Calculated properties

1. Hf$_3$Ti$_3$CoAs$_2$ [P$\bar{6}$2m, No. 189]: DFT-r2SCAN volume-specific absorption cross-section σ$_{abs}$/V of a small sphere in H₂O (400–700 nm) 13 μm²/μm³, volume-specific absorption cross-section σ$_{abs}$/V of a small sphere in H₂O (700–1350 nm) 4.6 μm²/μm³
2. Zr$_3$Tc$_2$Cu [P4/mmm, No. 123]: DFT-r2SCAN volume-specific absorption cross-section σ$_{abs}$/V of a small sphere in H₂O (400–700 nm) 9.3 μm²/μm³, volume-specific absorption cross-section σ$_{abs}$/V of a small sphere in H₂O (700–1350 nm) 5.8 μm²/μm³